[r²SCAN+rVV10] a-Si3N4 with 4.3 NH2/nm² and 4.3 NH/nm², etch step (*N)3Si(OH) + H2O(g) → (*N)2Si(OH)2 + *NH (H2O breaking the Si-N back bond), Si center, neighbors before reaction O (1.65 Å), N (1.74 Å), N (1.75 Å) and N (1.77 Å), scission of the 1.77 Å bond, 1.16 nm² cell (remark: one patch of a glass that a learned potential made; one site of one small amorphous model; the surface is metastable, as it has a lower form): Si-O distance at the transition state (a bond that the reaction forms) = 1.97 Å, N-H distance at the transition state (a bond that the reaction forms) = 1.16 Å, oxygen–hydrogen separation in the transition state for the bond that breaks = 1.40 angstrom, silicon–nitrogen separation in the transition state for the bond that breaks = 1.97 angstrom, lower limit of the transition-state imaginary vibrational frequency = 468 cm^-1
[r²SCAN+rVV10] bare TiN(100) surface, reaction Si(OEt)4 → Si(OEt)3* + OEt* (dissociative adsorption), periodic surface cell, 1.16 nm² (remark: crowded by its periodic images): transition-state interatomic distance of the Si–O bond broken in the reaction = 3.67 angstrom, lower limit of the transition-state imaginary frequency = 56 cm^-1
[r²SCAN+rVV10] clean amorphous InGaZnO4 surface, reaction SiH(NMe2)3 → SiH(NMe2)2* + NMe2* (dissociative adsorption), slab area 1.16 nm² per cell (remark: one patch of a glass that a learned potential made): saddle-point distance R(Si···O) of the bond formed in the reaction = 1.70 angstrom, saddle-point distance R(N···In) of the bond formed in the reaction = 2.17 angstrom, saddle-point distance R(Si···N) of the bond broken in the reaction = 2.51 angstrom